DFT results

According to MACE-MPA-0 (machine-learned potential), the (010) surface of CoAsS (Pca21) (16.5 Å film) has a surface energy σ of 1.20 J/m². According to DFT-HSE06, the (010) surface of LaPdCuSn2 (P21/m) (6.7 Å film) (remark: doubtful: it includes the strain energy of another functional's geometry) has a surface energy σ of 1.12 J/m². At the DFT-PBEsol level, a (010) slab of ordered Mg0.4Cd0.6Se0.4Te0.6 (Cm) (d_slab = 4.5 Å) shows a surface energy σ of 0.30 J/m². According to r2SCAN+SOC, a (100) slab of cadmium(II) selenide (Pmmn) (d_slab = 6.5 Å) (remark: doubtful: it includes the strain energy of another functional's geometry) has a surface energy σ of 0.35 J/m². According to DFT-r2SCAN, a (11-20) slab of LaHg2 (P6/mmm) (d_slab = 5.0 Å) has a surface energy σ of 0.84 J/m². At the r2SCAN+SOC level, the (110) surface of BaSn2Te3 (Pmc21) (12.3 Å film) (remark: doubtful: it includes the strain energy of another functional's geometry) shows a surface energy σ of 0.34 J/m². According to DFT (LDA), the (0001) surface of Ti2W3 (R-3m) (13.7 Å film) (remark: doubtful: it includes the strain energy of another functional's geometry) has a surface energy σ of 3.15 J/m². At the r2SCAN+SOC level, a (11-20) slab of CsTlZn2Sb2 (P-3m1) (d_slab = 9.0 Å) (remark: doubtful: it includes the strain energy of another functional's geometry) shows a surface energy σ of 0.36 J/m². At the MACE-MPA-0 (machine-learned potential) level, the (10-10) surface of Rb3K2AgSb2 (R-3m) (8.7 Å film) shows a surface energy σ of 0.27 J/m². At the DFT-PBEsol level, a (110) slab of V3Ru (Fm-3m) (d_slab = 10.4 Å) shows a surface energy σ of 3.12 J/m². According to HSE03+SOC, the (110) surface of Sr2MgAg (P4/mmm) (8.3 Å film) (remark: doubtful: it includes the strain energy of another functional's geometry) has a surface energy σ of 0.45 J/m². According to MACE-MPA-0 (machine-learned potential), a (001) slab of Co8Au (I4/mmm) (d_slab = 3.5 Å) has a surface energy σ of 2.19 J/m². According to DFT-PBEsol, a (010) slab of Hf2TiCrC4 (C2/m) (d_slab = 7.8 Å) has a surface energy σ of 3.17 J/m². At the DFT-PBEsol level, a (001) slab of TaPt3Ni (C2/c) (d_slab = 6.7 Å) shows a surface energy σ of 2.24 J/m². At the DFT (LDA) level, the (11-20) surface of CoCu2Al3 (P3m1) (8.2 Å film) (remark: doubtful: it includes the strain energy of another functional's geometry) shows a surface energy σ of 1.65 J/m². At the DFT-r2SCAN level, a (010) slab of BaAgCrTe3 (P21/m) (d_slab = 8.5 Å) (remark: doubtful: it includes the strain energy of another functional's geometry) shows a surface energy σ of 0.49 J/m². According to PET-OMat-S (machine-learned potential), the (11-20) surface of Pd3Ni4 (R3m) (5.2 Å film) has a surface energy σ of 1.79 J/m². According to PET-OMat-S (machine-learned potential), a (010) slab of LaScC (Pmmn) (d_slab = 18.3 Å) has a surface energy σ of 0.58 J/m². At the SOGGA level, a (001) slab of Nb2O2F3 (C2/c) (d_slab = 8.1 Å) (remark: doubtful: it includes the strain energy of another functional's geometry) shows a surface energy σ of 1.02 J/m². At the vdW-DF3-opt2 level, a (110) slab of Ta3Mo (Fm-3m) (d_slab = 6.9 Å) (remark: doubtful: it includes the strain energy of another functional's geometry) shows a surface energy σ of 2.81 J/m². According to vdW-DF2, a (100) slab of Ta4Ir (I4/m) (d_slab = 10.7 Å) (remark: doubtful: it includes the strain energy of another functional's geometry) has a surface energy σ of 2.37 J/m². At the HSEsol level, a (100) slab of Sc6CN2 (C2/m) (d_slab = 6.9 Å) (remark: doubtful: it includes the strain energy of another functional's geometry) shows a surface energy σ of 1.38 J/m². At the DFT-r2SCAN level, a (11-20) slab of ordered In0.6Ga0.4P0.8Sb0.2 (R3m) (d_slab = 6.2 Å) shows a surface energy σ of 0.60 J/m². At the r2SCAN+SOC level, a (10-10) slab of ScAuIn (P-62m) (d_slab = 17.6 Å) (remark: doubtful: it includes the strain energy of another functional's geometry) shows a surface energy σ of 1.43 J/m². According to DFT (LDA), a (0001) slab of Pd2Se3 (R-3c) (d_slab = 10.9 Å) (remark: doubtful: it includes the strain energy of another functional's geometry) has a surface energy σ of 0.32 J/m². According to DFT-PBEsol, a (10-10) slab of Zr2V3Ir (P63/mmc) (d_slab = 13.3 Å) has a surface energy σ of 2.57 J/m². According to PBEsol+D3, a (100) slab of CdIn2GeAs4 (I-42m) (d_slab = 12.0 Å) (remark: doubtful: it includes the strain energy of another functional's geometry) has a surface energy σ of 1.14 J/m². According to DFT (LDA), a (010) slab of ordered PbS0.4Se0.2Te0.4 (C2/m) (d_slab = 6.5 Å) (remark: doubtful: it includes the strain energy of another functional's geometry) has a surface energy σ of 0.70 J/m². According to DFT-r2SCAN, a (110) slab of Ta2NbRu (Fm-3m) (d_slab = 13.5 Å) has a surface energy σ of 2.68 J/m². According to DFT-PBEsol, a (11-20) slab of Hf3ZrN3 (R3m) (d_slab = 4.8 Å) has a surface energy σ of 2.60 J/m². According to DFT-r2SCAN, a (100) slab of Ba2MgAs2 (Cmc21) (d_slab = 9.1 Å) has a surface energy σ of 0.81 J/m². According to WC, a (11-20) slab of AlB3N4 (R3m) (d_slab = 4.0 Å) (remark: doubtful: it includes the strain energy of another functional's geometry) has a surface energy σ of 2.35 J/m².